vacuum-separated ZrO$_2$ (011) slab containing 6 cation planes and constructed from the non-centrosymmetric orthorhombic structure (space group Pca2_1), polar axis c, with 1 × (OH⁻ added on the positive face and H⁺ added on the negative face) per 38 Å² cell by r²SCAN on r²SCAN+rVV10 geometries (remark: not checked against measurements; rough, as the bare film leaves this phase) => energy change from the bare film (per pair of charges put on the faces, taking up H2O, negative if favorable) -0.573 eV
vacuum-separated Hf$_{0.5}$Zr$_{0.5}$O$_2$ (001) slab containing 2 cation planes and constructed from the non-centrosymmetric orthorhombic structure (space group Pca2_1), polar axis c, Hf and Zr in alternate planes, with 2 × (O replaced by 2 F) on each face per 26 Å² cell, faces named by its polarization as cut by HSE06 on r²SCAN+rVV10 geometries (remark: not checked against measurements; the film left that phase as it relaxed, and what it became depends on the search; rough, as the bare film leaves this phase) => energy change from the bare film (per O replaced by 2 F, taking up HF and giving off H2O, negative if favorable) -2.202 eV
vacuum-separated HfO$_2$ (001) slab containing 8 cation planes and constructed from the non-centrosymmetric orthorhombic structure (space group Pca2_1), polar axis c, with 1 × (OH⁻ added on the positive face and H⁺ added on the negative face) per 26 Å² cell by HSE06 on r²SCAN+rVV10 geometries (remark: not checked against measurements; rough, as the bare film leaves this phase) => energy change from the bare film (per pair of charges put on the faces, taking up H2O, negative if favorable) -0.063 eV
(0001) slab in vacuum with 3 cation layers cleaved from bulk wurtzite ZnO (space group P6_3mc), 2×2 cell, with 1 × (O²⁻ added on the positive face and O²⁻ taken off on the negative face) per 36 Å² cell by r²SCAN+rVV10 (remark: not checked against measurements; rough, as the bare film leaves this phase) => energy change from the bare film (per pair of charges put on the faces, negative if favorable) 2.598 eV